Computed values

When the (1 0 0) facet of AuCa2 in Pnma (outermost layer Ca, subsurface Ca) is calculated with DFT (r2SCAN), the out-of-plane displacement of outer calcium atoms (positive away from the slab centre) is -0.22 Å.
When an indium-site vacancy in wurtzite indium arsenide (at the chemical potential limit most favorable to the defect) is calculated with r2SCAN+rVV10 with HSE06 band edges, the ΔHf (EF = E_VBM + Eg/2) is 2.42 eV.
When C on Sb's site in Al8SbAs7 in F-43m is calculated with r2SCAN with HSE06 band edges, the (0/-) thermodynamic transition level above the valence band edge is 0.08 eV and the (0/-) thermodynamic transition level below the conduction band edge is 1.57 eV.
We ran DFT (r2SCAN) on the (0 0 1) facet of PtYZn in Pnma (outermost layer Y, subsurface Pt) and found that its out-of-plane displacement of outer yttrium atoms (positive away from the slab centre) is -0.13 Å.
When niobium replacing titanium in SrTiO3 (STO) in Imma is calculated with r2SCAN with HSE06 band edges (remark: By its imaginary polar vibration the perfect crystal would distort at 0 K, and these numbers are for the undistorted form), the (+/0) thermodynamic transition level above the valence band edge is 3.38 eV and the (+/0) thermodynamic transition level below the conduction band edge is 0.00 eV.
When the (1 1 0) facet of Co8Pd in I4/mmm (outermost layer 3 Co, subsurface 3 Co and, on the other side, outermost layer Co2Pd, subsurface 3 Co) is calculated with DFT (r2SCAN), the mean specific surface energy is 2.17 J/m2 and the mean direction-averaged surface stress (tensile positive) is 2.0 N/m.
We ran hybrid DFT (HSE06) on selenium replacing phosphorus in P3Ru in P-1 (lattice site 2i, frac. coords [0.18, 0.05, 0.94]) (remark: further charges may be stable) and found that its (+/0) thermodynamic transition level above the valence band edge is 1.91 eV and its (+/0) thermodynamic transition level below the conduction band edge is 0.02 eV.
We ran DFT (r2SCAN) on an indium–hydrogen defect pair (In_Ga–H_i) in GaN (gallium nitride) and found that its metastable (0/-) thermodynamic transition level above the valence band edge is 1.59 eV.
We ran r2SCAN+rVV10 on the (1 1 0) facet of CsCl-type barium telluride (outermost layer BaTe, subsurface BaTe, from the bulk band edges) and found that its electron affinity is 2.83 eV. In the lab, BaTe (cubic, Fm-3m) shows an electron affinity of 1.43 eV (298 K).
We ran DFT (r2SCAN) on the (1 1 1) facet of AlMnRh2 in Fm-3m (outermost layer Mn, subsurface Rh and, on the other side, outermost layer Rh, subsurface Al) and found that its mean specific surface energy is 2.44 J/m2 and its mean direction-averaged surface stress (tensile positive) is 2.6 N/m.
When the (110) surface of Ti3Ga2Al in Cmmm (ending in Al over Ti and, on the other side, ending in Ti over Ga, Ti and Ga) is calculated with DFT (r2SCAN), the mean specific surface energy is 1.97 J/m2 and the mean direction-averaged surface stress (tensile positive) is 2.0 N/m.
When the (0 1 2) facet of BiF3N2 in P2_1/m (outermost layer Bi, subsurface NF, from the bulk band edges) is calculated with r2SCAN+rVV10, the electron affinity is 2.18 eV.